DFT results

| Compound | Symmetry | Case | Functional | Remark | Largest spin moment on one atom [μB] |
|---|---|---|---|---|---|
| MgHg$_{2}$MnTe$_{4}$ | P$\bar{4}$m2 | - | r2SCAN | - | 4.546 |
| ordered Cs$_{0.5}$Rb$_{1.5}$CdSn | Pm | neutral tin vacancy (8-fold site), 32-atom cell | vdW-DF-C09 | - | 0.000 |
| Sr$_{2}$Sn | - | slab model of the (001) surface, about 10 Å thick, with Eu for the outermost Sr | r2SCAN | - | 6.999 |
| BaRuSbO$_{6}$ | P312 | - | BLYP | - | 1.796 |
| (0001) Fe$_{2}$Ni$_{7}$ surface | P$\bar{3}$1m | 18.1 Å film | HSE06 | - | 3.279 |
| paratellurite (TeO$_{2}$) | - | molybdenum replacing tellurium, 12.5% Mo | r2SCAN | doubtful: differences from other cells or methods may come from unequal k-meshes, smearings or other settings | 1.187 |
| UGa$_{3}$ | Pm$\bar{3}$m | cadmium replacing gallium, 1 in 24 | HSE12s | doubtful: the result may have an error that comes from the set-up or the analysis | 2.352 |
| (001) CrSbS$_{3}$ surface | Pnma | 18.8 Å film | r2SCAN | - | 2.937 |
| (100) Sr$_{3}$Cr$_{2}$O$_{8}$ surface | C2 | 4.3 Å film | r2SCAN | - | 0.795 |
| Ba$_{3}$NiSb$_{2}$O$_{9}$ | P$\bar{3}$m1 | - | WC | - | 1.589 |
| BaIrGeO$_{6}$ | P312 | - | HSE06 | not the ground state | 1.368 |
| fergusonite YNbO$_{4}$ | - | carbon replacing oxygen (4-fold site), 1 in 16 | HSE06 | doubtful | 1.060 |